First-principles data

At the r2SCAN level, an O atom (of a hydroxyl; neighbours Zn at 2.01 Å (which has 5 O), In at 2.14 Å (5 O); H at 0.979 Å; 0.98 Å from the defect) at an O vacancy holding two H (charge +2; as one H on metal and a hydroxyl; the missing O was bonded to 2 In and 1 Ga; nearest metals Ga at 1.8 Å, In at 2.4 Å, Zn at 2.9 Å, In at 3.0 Å and In at 3.7 Å) in amorphous phase of InGaZnO4 (270 K/ps quench) (remark: such values missed their lab check; a learned potential made the glass) shows a ¹⁷O C_Q of -5.66 MHz and an asymmetry parameter η of the electric field gradient tensor of 0.75.